DFT (r2SCAN) gives cubic pyrochlore calcium pyrotantalate (uniaxial strain ∥ [110]: +1%, transverse dimensions constant) a hole eff. mass (directional harmonic avg.) of 1.715 m₀, a total energy per atom referenced to zero strain of 1.059 meV per atom and a tension-positive uniaxial stress of 3.054 GPa.

DFT (PBEsol) predicts that BaCuBiS3 (P21/m, No. 11) (uniaxial [010] strain of +1.5%) (remark: doubtful) has a hole eff. mass (directional harmonic avg.) of 1.507 m₀.

DFT (PBEsol) predicts that silver thiogallate (P3m1, No. 156) (uniaxial [11-20] strain of -3%) (remark: doubtful) has a hole eff. mass (directional harmonic avg.) of 0.534 m₀.

BLYP gives RbFeO6I (P312) (remark: doubtful: the gap is so narrow that the bands may be inverted) a hole eff. mass (directional harmonic avg.) of 2.141 m₀.

vdW-DF-cx predicts that silver tetracyanoborate (P-43m, No. 215) (under 3 GPa) (remark: doubtful) has a hole eff. mass (directional harmonic avg.) of 3.229 m₀.

EV93 predicts that CaAg2SnSe4 (I-42m, No. 121) (same cell size and shape as CaAg2SnS4) has a hole eff. mass (directional harmonic avg.) of 0.507 m₀.

AK13 gives InAl3As3Sb (Amm2, No. 38) a hole eff. mass (directional harmonic avg.) of 0.286 m₀.

hybrid DFT (HSE06) predicts that Cd2TaN3 (C2/m, No. 12) (uniaxial [100] strain of +1.6%) (remark: doubtful) has a hole eff. mass (directional harmonic avg.) of 0.657 m₀.

OFR2 gives H4GeNI3 (R3) a hole eff. mass (directional harmonic avg.) of 0.552 m₀ and an optical transition energy (median) of 4.749 eV.

SCAN+rVV10 gives CaMgPF (P4/nmm, No. 129) (remark: doubtful) a hole eff. mass (directional harmonic avg.) of 0.682 m₀.

rVV10 predicts that C6Al2Cl10N2S4 (P-1, No. 2) (under 1 GPa) (remark: doubtful) has a hole eff. mass (directional harmonic avg.) of 2.684 m₀.

rVV10 gives C9H7P3 (P-1) a hole eff. mass (directional harmonic avg.) of 1.842 m₀.

SCAN predicts that Pb5Se2I6 (C2/m, No. 12) (remark: doubtful) has a hole eff. mass (directional harmonic avg.) of 1.577 m₀.

MGGAC gives germyl chloride (Cmc21, No. 36) (under 2 GPa) (remark: doubtful) a hole eff. mass (directional harmonic avg.) of 1.228 m₀.

AM05 predicts that ZnN6 (C2, No. 5) (biaxial ε∥ = -1%, (001) plane) has a hole eff. mass (directional harmonic avg.) of 2.063 m₀.

rev-vdW-DF2 gives PdSeBr (C2/m, No. 12) (remark: doubtful) a hole eff. mass (directional harmonic avg.) of 2.022 m₀.